First-principles data

Na2ScBO4 [I-4] was studied in SevenNet-0 (machine-learned potential), where its elastic stiffness coefficient c44 equals 49.53 GPa, its Poisson's ratio (Hill) equals 0.318, its v_L (polycrystal) equals 6.563 km s⁻¹, its transverse sound velocity v_t of the polycrystalline aggregate equals 3.391 km s⁻¹ and its Debye temperature from elastic constants equals 491.3 K. Within MACE-MPA-0 (machine-learned potential), MgYGaGe2 [P3m1, trigonal] is found to have an elastic stiffness coefficient c44 of 27.60 GPa, a Poisson's ratio (Hill) of 0.273, a v_L (polycrystal) of 4.371 km s⁻¹, a transverse sound velocity v_t of the polycrystalline aggregate of 2.442 km s⁻¹ and a Debye temperature from elastic constants of 287.7 K.